Task: estimate the RPBE on r2SCAN+rVV10 geometries result for the Mo/o-Hf0.5Zr0.5O2/Mo stack in short circuit ((001)-oriented Pca2_1 film, (110)-oriented metal) (tFE = 10 cation layers, cation-ordered, Mo (bcc) strained to the FE, abrupt interfaces, single domain, P referenced to Fm-3m fluorite) (remark: not checked against measurements).
Answer: out-of-plane E-field in the film (negative if depolarizing) -0.5 MV/cm

Q: What does r²SCAN give for a Ga atom (bonded to 4 O; 3.83 Å from the defect) at an O vacancy holding two H (charge +2; as one H on metal and a hydroxyl; the missing O was bonded to 1 Ga and 2 Zn; nearest metals Ga at 1.7 Å, Zn at 2.1 Å, Zn at 2.1 Å, Zn at 2.9 Å and Zn at 3.8 Å) in amorphous Ga-Zn mixed oxide with a molar Ga-to-Zn ratio of 1:1 (remark: such values missed their lab check; a learned potential made the glass)?
A: The NQCC C_Q for Ga-71 is -13.8 MHz and the EFG asymmetry parameter η is 0.53.